DFT results

pair of neutral Co and Kr atoms in vacuum, lowest electronic state located, positive if the negative end points away from Kr by scalar-relativistic r²SCAN → dipole moment (2 Å apart) 3.24 D, dipole moment (2.2 Å apart) 2.98 D, dipole moment (2.4 Å apart) 2.61 D, dipole moment (2.6 Å apart) 2.17 D, dipole moment (2.8 Å apart) 1.73 D
gas-phase dissociation Ru(EtCp)Et(CO) → Ru(EtCp)Et + CO by ωB97M-V//ωB97X-D3(BJ) (remark: not checked against measurements; far from the other functionals) → bond dissociation energy at 0 K 2.03 eV
wurtzite GaN (P63mc), Ga on N's site, net spin 0 μB at charge +4 and 1 μB at charge +3 by HISS (remark: one charge is never the lowest (negative U); an unsure charge correction; this method missed its lab check) → transition level above valence band (+4/+3) 1.35 eV, transition level below conduction band (+4/+3) 2.71 eV
amorphous Ta2O5 with 4.7 OH per 100 Å² of surface, reaction O-H* + HfCl4 → O-HfCl3* + HCl at a full inhibitor layer of butylphosphonic acid (bound by BuPO3H2 + OH* → PC4H10O3* + H2O; 4.7 per nm²), less one molecule per cell,, 1.27 nm² supercell by rev-vdW-DF2//r²SCAN+rVV10 (remark: not checked against measurements; one patch of a glass that a learned potential made; the reference layer relaxed to a lower form; the slab has a lower form) → reaction energy (from the separated reactants to the separated products) 0.58 eV